Calculated properties

triclinic BiSc₂SbSe₄Te₂ in P1, triclinic / optB88-vdW / calculated widest gap near the Fermi level: 0.530 eV / calculated gap between filled and empty levels: 0.530 eV